Simulation summary

compound	symmetry	theory	ε$_∞$ (r2SCAN)	measured
BeSiAs$_2$	P$\bar{4}$m2	r²SCAN	9.82	-
cubic perovskite caesium magnesium fluoride	-	r²SCAN	2.37	-
cadmium hydroxide bromide	P6$_3$mc	r²SCAN	3.85	-
CuInCl$_4$	I$\bar{4}$	r²SCAN	3.49	-
K$_3$Cu$_3$N$_2$	R$\bar{3}$m	r²SCAN	6.18	-
YAuO$_2$	R$\bar{3}$m	r²SCAN	5.12	-
rhombohedral barium metatitanate	-	r²SCAN	5.39	BaTiO3 (P4mm): electronic permittivity 5.8 (square of refractive index)
stannic selenide	P4$_2$/nmc	r²SCAN	8.11	SnSe2 (P-3m1): electronic permittivity 9.4 (along c, infrared reflectivity)
K$_3$BP$_2$	C2/c	r²SCAN	4.05	-
β-CsBiS$_2$	-	r²SCAN	5.38	-
CsHICl	P4/mbm	r²SCAN	2.91	-
CaCd2P2	P-3m1	r²SCAN	9.92	-
NaCaAs	F-43m	r²SCAN	5.71	-
BaThB2O6	R-3	r²SCAN	3.06	-
BaSr$_3$H$_4$I$_4$	Pmm2	r²SCAN	4.16	-
cesium diiodobromide	R3m	r²SCAN	4.00	-
Mg3SbN	Pm-3m	r²SCAN	10.39	-
dilithium cyanamide	R$\bar{3}$m	r²SCAN	2.81	-
K3NaMgCl6	R-3c	r²SCAN	2.43	-
Cs$_3$BiO$_3$	P2$_1$3	r²SCAN	3.38	-
rhombohedral barium cerium oxide	-	r²SCAN	4.92	-
melilite-type Na$_2$LiBe$_2$F$_7$	-	r²SCAN	1.78	-
rock-salt caesium iodide	-	r²SCAN	2.69	CsI (CsCl type, Pm-3m): electronic permittivity 3.03
Ag2In2SiSe6	Cc	r²SCAN	7.31	-